r2SCAN predicts that Mg3Nb6O11 (P-3m1, No. 164) has a thermal expansion at 300 K (a) of 4.7 ppm/K, a thermal expansion at 300 K (b) of 4.7 ppm/K and a thermal expansion at 300 K (c) of 6.4 ppm/K.
r²SCAN+U and HSE06 predicts that Sc2AlCrO6 (R3, No. 146) has a highest polar longitudinal frequency of 785 cm-1.
r2SCAN gives RuSi2 (Cmce, No. 64) a static dielectric constant of 34.4.
r2SCAN predicts that rubidium hydrogen sulphate (RbHSO4) (P21/c, No. 14) has a rms displacement at 298 K (Rb, a) of 0.154 Å, a rms displacement at 298 K (Rb, b) of 0.160 Å, a rms displacement at 298 K (Rb, c) of 0.155 Å, a rms displacement at 298 K (H, a) of 0.189 Å, a rms displacement at 298 K (H, b) of 0.195 Å and a rms displacement at 298 K (H, c) of 0.193 Å.